Within MGGAC, a freestanding sheet of MgSnAt4 (C2/m) (2L) is found to have an ionization energy of 5.43 eV.
Within HSE06 hybrid DFT, the La2ScTiO6 (010) surface (P21/c) (thickness t = 5.7 Å) is found to have an ionization energy of 3.39 eV.
Within HSE12, the ordered CdS0.8Te0.2 (100) surface (I-4m2) (thickness t = 6.3 Å) is found to have an ionization energy of 5.82 eV.
the BaZnP (010) surface (C2/m) (thickness t = 12.5 Å) was studied in HSE06 hybrid DFT (remark: doubtful: this k-mesh is coarse for a metal), where its ionization energy equals 2.73 eV.
the Mg3Hf2TiN6 (100) surface (C2/m) (thickness t = 13.2 Å) was studied in DFT (PBEsol), where its ionization energy equals 4.01 eV.
the RbLiZnO2 (100) surface (I-4m2) (thickness t = 7.0 Å) was studied in PBEsol+D3(BJ), where its ionization energy equals 4.37 eV.
Measurements on AgCl (Fm-3m) find an ionisation energy of 7.55 eV (UPS). Within mTASK, the AgCl (100) surface (P42/mnm) (thickness t = 10.6 Å) is found to have an ionization energy of 5.92 eV.
the CaAg2SiSe4 (100) surface (I222) (thickness t = 3.5 Å) was studied in MS-PBEl, where its ionization energy equals 5.68 eV.
Within r2SCAN meta-GGA, the M-type GdTaO4 (110) surface (thickness t = 14.4 Å) is found to have an ionization energy of 5.41 eV.
Within HSE06 hybrid DFT, the (010) surface of LaGaSe2 (Pmc21) (11.6 Å film) is found to have an ionization energy of 3.49 eV.
Within MS1, the NaAlI4 (100) surface (I-4) (thickness t = 17.8 Å) is found to have an ionization energy of 6.76 eV.
Within HSE06 hybrid DFT, the Gd2Si2O7 (010) surface (P21/c) (thickness t = 5.5 Å) is found to have an ionization energy of 6.91 eV.